{"compound": "PtRb2H6", "space_group": "Fm-3m", "method": "r2SCAN", "bulk modulus K [GPa]": 16}
{"compound": "rutile GeO2", "system": "at 8 GPa", "method": "MACE-MPA-0+D3(BJ) (machine-learned potential)", "bulk modulus K [GPa]": 252, "observed": "GeO2 (rutile structure, P42/mnm) at ambient pressure: bulk modulus 257.6 GPa (298 K, adiabatic)"}